DFT results

At the r²SCAN+rVV10 level, CdCa₂Cs₃Cl₉ (space group P-3m1, trigonal) shows an electron effective mass of 0.76 m_e. According to r²SCAN+rVV10, MnRb₂GeTe₄ (space group I-42m, tetragonal) has an electron effective mass of 0.45 m_e. According to r2SCAN, Th₂N₃H (space group P3m1, trigonal) has an electron effective mass of 0.69 m_e. According to r²SCAN+rVV10, BiBaLiSe₃ (space group P2₁/m, monoclinic) has an electron effective mass of 0.33 m_e. At the r²SCAN+rVV10 level, CaGeI₄ (space group C2/m, monoclinic) shows an electron effective mass of 0.42 m_e. At the r²SCAN+rVV10 level, C₆H₁₉N₄O₇P (space group P2₁, monoclinic) shows an electron effective mass of 12.00 m_e. At the r2SCAN level, PdBa₂F₆ (space group Cmce, orthorhombic) shows an electron effective mass of 25.00 m_e. At the r²SCAN+rVV10 level, ScPaCl6 (space group C2/m) shows an electron effective mass of 0.86 m_e.